crystal  symmetry  system  method  remark  magnetic moment [μB/atom]
Cr2ZrS4  C2/m, No. 12  magnetic moments reversed on every other (001) plane  vdW-DF2  -  0.00
InFeIr2  Pm-3m, No. 221  -  DFT (PBEsol)  -  1.05
Cs2LiFeCl6  Fm-3m, No. 225  -  PBEsol+SOC  not the ground state  0.50
ScNbMnFe  P42/mmc, No. 131  -  LDA (VWN)  -  0.00
VHf3S4Te4  P3m1, No. 156  -  TPSS  -  0.10
Mn3NbIn8  P3m1, No. 156  pressurized to 10 GPa  SOGGA  -  0.91
C8H5NiS5  P21, No. 4  pressurized to 1.5 GPa  HISS  -  0.05
FeCo4Pt  P6/mmm, No. 191  -  DFT-LDA  -  1.59
Ta2VSnSe8  P3m1, No. 156  [11-20] axis strained by -3%, remaining dimensions unchanged  BEEF-vdW  -  0.09
CrFe3S4  P-43m, No. 215  -  r²SCAN+SOC  doubtful  1.00
Ti2Hf2O7  C2/m, No. 12  cell parameters taken from Lu2Hf2O7  MGGAC  -  0.18
V2IrNi2Si4  P3m1, No. 156  -  PBEsol+SOC  -  0.17
CrRuP  Pnma, No. 62  -  DFT (PBEsol)  -  0.00
W2MoCo  R-3m, No. 166  -  DFT (PBEsol)  -  0.19
CrFe5Al2  I4/mmm, No. 139  -  PBEsol+SOC  -  0.51
Pd2NiGa  P4/mmm, No. 123  -  WC  -  0.08